{"compound": "amorphous InGaZnO4", "system": "O atom (of a hydroxyl; neighbours Ga at 2.02 Å (which has 6 O), In at 2.23 Å (5 O), In at 2.48 Å (5 O); H at 0.981 Å; 0.98 Å from the defect) at interstitial H (charge +1; as a hydroxyl; nearest metals In at 2.3 Å, Ga at 2.4 Å, In at 2.5 Å, Ga at 2.6 Å and Ga at 2.9 Å)", "method": "r2SCAN", "remark": "such values missed their lab check; a learned potential made the glass", "¹⁷O QCC (C_Q) [MHz]": -4.83, "asymmetry ηQ of the quadrupole coupling tensor": 0.28}